Simulation summary

[DFT-r2SCAN] CePdSn in P-62m: compression modulus = 89 GPa
[r²SCAN+rVV10, with faces that a learned potential relaxed and DFT didn't] ScTi in Pbcm: formation energy of a 5 nm nanoparticle from MLIP-relaxed slabs (no DFT relaxation) = 0.327 eV per atom
[G0W0 with spin-orbit coupling] Mg2ZnO3 in Cmc2_1: calculated energy band gap = 5.3 eV
[r²SCAN+rVV10] AgBi2Te4 in R-3m, (0001) surface: vacuum work function = 5.3 eV
[DFT-r2SCAN] WNi6Al in P4/mmm: G = 104 GPa, Young's modulus E = 271 GPa
[r²SCAN+U] Mn2Fe3W(PO4)6 in R3: heat of formation = -2.3 eV per atom
[r²SCAN+rVV10] Ag8ZrTe6 in R-3, neutral Ag vacancy: change in net magnetic moment per vacancy = 0.00 μ_B
[DFT-r2SCAN] Zr2Ir6B in Fm-3m, (311) surface: vacuum work function = 4.6 eV
[r²SCAN+rVV10, against HSE06's band edges] CuAu-ordered InGaSb2, N_i defect: donor ionization energy ΔE_D from the conduction band edge = 0.07 eV, acceptor ionization energy ΔE_A from the valence band edge = 0.33 eV, deepest defect level measured from the nearest band edge = 0.07 eV
[r²SCAN+rVV10] Bi7NbAs8S24 in P1: volumetric mass density = 5.09 g/cm3, energy above the lowest-energy combination of other phases = 72 meV/atom, crystal binding energy relative to isolated atoms = 3.38 eV per atom
[HSE06, of the electrons alone, at long wavelengths] MgZrO3 in R3c: refraction index = 1.952, birefringence magnitude = 0.031
[r²SCAN+rVV10] Sc6As5Se in C2/m: volumetric mass density = 4.94 g/cm3, crystal binding energy relative to isolated atoms = 5.30 eV per atom, D(E_F) = 0.184 per eV per atom